Computed values

formula  case  functional  remark  κL at 200 K [W/m-K]  κL at 400 K [W/m-K]  κL at 600 K [W/m-K]
4H-carborundum  aluminum on the silicon site, 4H polytype, hexagonal (h) Si site, charge -1, no free-carrier scattering, 1e20 defects/cm³, averaged over directions  PBEsol (partly with r2SCAN force constants) + T-matrix and Boltzmann transport  the same calculation in r2SCAN missed its lab check on dopants that give free carriers; the defect's scattering is probably a little low  778  247  146